First-principles data

GGA-PBEsol gives Ga<sub>3</sub>Cu<sub>3</sub>TiHf<sub>2</sub> in Amm2 a computed VBM–CBM gap of 0.00 eV.
HSE predicts that a Bi<sub>Sn</sub> center (site 1 of 2) in Si<sub>2</sub>GeSn in R3m (substituted fraction x = 1/8) has a computed widest band gap in the vicinity of the Fermi level of 0.305 eV and a computed HOMO-LUMO energy gap ΔE<sub>HL</sub> of 0.000 eV.
r2SCAN+SOC predicts that the GaIn<sub>2</sub>Sc<sub>2</sub>N<sub>5</sub> (1 0 0) surface in C2/m (9.2-Å-thick slab) has a surface energy of 2.74 J m-2.
r2SCAN+rVV10 gives a Sb<sub>Ir</sub> center in IrCs<sub>2</sub>ClBr<sub>5</sub> in I4mm (substituted fraction x = 1/4) a D(E) averaged from about 0.4 eV below to about 0.4 eV above E<sub>F</sub> of 0.503 states/eV per atom, a spin polarization P close to the Fermi level of -34.90 %, a M<sub>tot</sub> per cell of 2.019 μ_B and a largest local magnetic moment (spin contribution) of 0.404 μ_B.
TM gives ZrSnS4 in C2/c an average electron effective mass of 0.67 m_e.
HSE06+D3(BJ) gives a neutral In-on-Ga antisite (next to 1 In and 3 Se) in In2Ga2SeTe3 in P3m1 (32-atom cell, from the pure elements) (remark: doubtful: it includes the strain energy of another functional's geometry) an E<sub>form</sub> of -0.40 eV.
r2SCAN+D3(BJ) gives CaPS<sub>3</sub> in R-3 a computed VBM–CBM gap of 3.07 eV.
RS-DDH gives a neutral O vacancy (site 2 of 5) in Lu2AlNbO7 in Cm (33-atom cell) (remark: doubtful) a computed widest band gap in the vicinity of the Fermi level of 3.461 eV.